We ran r2SCAN+rVV10 on rev-vdW-DF2 geometries on an ordered monolayer of the sulfonic acid C6H6O3S (R-SO3H → RSO3* + H*, R = phenyl, H* on a surface anion) on adsorbate-free monoclinic HfO2(001) surface (3.79 molecules per nm², 2 per cell) (remark: not checked against measurements; the surface may rebuild to a lower form) and found that its reaction energy per molecule relative to the uncoated surface and gas-phase molecules (negative = favorable) is -3.29 eV.

We ran ωB97X-D3(BJ) on the transition state of the gas-phase ligand exchange Co(EtCp)2 + AlH3 → CoH(EtCp) + AlH2(EtCp) (doublet path, step 1 of 2) and found that its magnitude of the imaginary wavenumber is 304 1/cm, its d(Co–Al) of the additional bond between the reactants is 2.87 Å, its Mayer bond order of the additional Co–Al bond between the two reactants is 0.16, its Hirshfeld charge of the first reactant fragment is 0.27 e and its sum of atomic spin populations over the first reactant is 0.99.

When I diffusing interstitially in RuSi [Pm-3m] (at rest I takes a site of Si and pushes that atom out) is calculated with PBEsol on rescaled r2SCAN geometries (remark: not checked against measurements; the small cell strains the interstitial, raising its energy; the small cell strains the saddle, raising its energy), the migration barrier for 3D diffusion without ZPE correction is 1.88 eV and the migration energy E_m for three-dimensional diffusion including r2SCAN ZPE is 1.88 eV.

When the aqueous cleavage of the In-N bond of In(OH)2(H2O)-NH2 (a cluster model of InN) by HBr (3 further explicit waters, etchant at 1 mol/L, its parts already together, a path on which the metal first binds the new group) is calculated with ωB97M-V/C-PCM//B3LYP-D4 (remark: this method missed its lab check; the metal has fewer neighbors than in many solids, so may react far more easily than its film; the metal may hold too few waters; ωB97M-V's barriers on metals are below measured ones), the ΔG‡(25 °C, largest rise from reactants or any earlier minimum) is 50.2 kJ/mol and the base-10 logarithm of the per-bond Eyring rate in s⁻¹ at 25 °C and a pre-associated etchant concentration of 1 mol L⁻¹ is 4.0.

We ran DLPNO-CCSD(T)/CBS//B3LYP-D4 plus ωB97M-V/SMD solvation on the Si–H bond of SiH2(NH2)–H, a polysilazane or hydrogen-rich nitride cluster model, cleaved by HF2⁻ in water (3 further explicit waters, etchant at 1 mol/L, associative path) (remark: this method missed its lab check) and found that its G_rel of the reactant complex (RC) at 25 °C, with the infinitely separated reactants set to zero is 34.5 kJ/mol, its activation free energy from the separated reactants to the first transition state (Si–F bond formation) at 25 °C is 43.6 kJ/mol, its Gibbs energy change from the separated reactants to the first intermediate (adduct) at 25 °C is -29.9 kJ/mol, its G(TS2) − ΣG(isolated reactants) for the Si–F bond-forming step at 25 °C is 8.6 kJ/mol, its second-intermediate free energy referenced to the free reactants (adduct, 25 °C) is -13.8 kJ/mol and its ΔG(separated reactants → Si-H cleavage TS3) at 25 °C is 41.6 kJ/mol.

We ran HSE06 on r2SCAN geometries on a Ga atom (bonded to 4 O; to 5 O without the defect; 2.46 Å from the defect) at interstitial H (charge +1; as a hydroxyl; nearest metals Ga at 2.4 Å, Ga at 2.5 Å, Ga at 2.7 Å, Ga at 3.0 Å and Ga at 3.5 Å) in amorphous Ga2O3 (remark: such values missed their lab check; a learned potential made the glass; includes a lasting rearrangement of the glass) and found that its ⁷¹Ga C_Q is 24.3 MHz.

We ran binary-encounter-Bethe (BEB) theory on G0W0 levels//ωB97X-D3(BJ) on gaseous CFBrI (name: bromofluoroiodomethyl radical) (remark: not checked against measurements) and found that its peak position of the electron-impact ionization cross section is 68 eV.

We ran DFT-HSE06 on O-site N complexed with O-site S (N_O–S_O) in B4 ZnO (charge +2, spin 1/2, about C1 symmetry, nucleus: Zn with 3 O at 1.92 to 1.95 Å and 1 S at 2.33 Å, 3.24 Å from the atom with the most spin) (remark: the isotropic part lacks core polarization) and found that its smallest-magnitude principal value of the ⁶⁷Zn hyperfine tensor is -4.05 MHz, its intermediate-magnitude principal value of the ⁶⁷Zn hyperfine tensor is -6.07 MHz and its ⁶⁷Zn HFC tensor eigenvalue of greatest magnitude is -6.71 MHz.

We ran r2SCAN ΔSCF on HSE06 geometries on an O atom (bonded to 3 Zr at 2.08 to 2.18 Å; 2.6 Å from the defect's centre; 4.5 Å into the amorphous ZrO2 from the other interface) at an O vacancy (charge 0; 5.5 Å into the amorphous ZrO2 from the interface) in a stack of non-crystalline ZrO2 layer over a non-crystalline Al2O3 underlayer (remark: atoms' shifts narrowly missed their lab check; one small model of the interface) and found that its oxygen 1s binding energy minus its average over the interior of the amorphous ZrO2 lacking the defect is -0.14 eV.

When an interstitial Co atom (Co_i) in ceria (CeO2) [Fm-3m] is calculated with G0W0@r2SCAN + r2SCAN relaxation energies (remark: a lower state may be missing; less sure for a partly filled d or f shell; r2SCAN misplaces the host's 4f levels; a charge may not be stable; an unsure finite-size correction; the host's gap may be too narrow; not converged with the cell's size; not checked against measurements), the (+5/+4) defect level above the top of the valence band is -0.09 eV.

When (111) cleavage with P replacing Ir atoms at the fracture plane in Ir [Fm-3m] (3.91 P per nm² or 1 per 4 primitive cells of the plane, neutral cell, cut between atomic planes 2.22 Å apart) is calculated with DFT-r2SCAN, the energy per unit area to pull the two half-crystals rigidly apart by 0.25 Å is 0.468 J/m², the energy per unit area to pull the two half-crystals rigidly apart by 0.45 Å is 1.140 J/m², the energy per unit area to pull the two half-crystals rigidly apart by 0.65 Å is 1.812 J/m², the energy per unit area to pull the two half-crystals rigidly apart by 0.9 Å is 2.521 J/m², the energy per unit area to pull the two half-crystals rigidly apart by 1.4 Å is 3.439 J/m² and the energy per unit area to pull the two half-crystals rigidly apart by 2.2 Å is 4.032 J/m².

We ran rev-vdW-DF2 on the reaction CH2NHC* → CHNHC* + H* on Co/Si-terminated CoSi2(110) and found that its stretched C-H bond length in the TS geometry (bond breaking) is 1.72 Å, its magnitude of the TS imaginary frequency with the slab atoms held fixed is 710 1/cm, its total net Bader charge of the adsorbed species in the TS geometry is -1.86 e and its zero-point energy correction to the forward activation energy is -0.16 eV.